## CaAgInSe₃ in Cm, No. 8
optB86b-vdW results
remark: doubtful
hole mass (harmonic mean over directions): 0.774 m_e

## ordered Cs₁.₅Rb₀.₅CuP in Pm, No. 6
DFT-LDA results
hole mass (harmonic mean over directions): 0.828 m_e

## Ca₂GaSbO₆ in C2/m, No. 12
r2SCAN meta-GGA results
remark: doubtful
hole mass (harmonic mean over directions): 1.677 m_e

## Cs₂ZnI₃Cl in Immm, No. 71
r2SCAN meta-GGA results
hole mass (harmonic mean over directions): 4.131 m_e

## AuAlS₂ in I-42d, No. 122
mBJ results
remark: doubtful
hole mass (harmonic mean over directions): 1.490 m_e

## Cd₄BeS₄Se in R3m, No. 160
SG4 results
hole mass (harmonic mean over directions): 0.351 m_e

## InAl2Se3 in C2/m
rVV10 results
hole mass (harmonic mean over directions): 0.608 m_e
shear modulus (Hill average): 13.68 GPa
Young's modulus (Hill average): 34.98 GPa
Poisson's ratio (Hill average): 0.278

## SnZnSe2 in R3m
r2SCAN+D3(BJ) results
hole mass (harmonic mean over directions): 0.412 m_e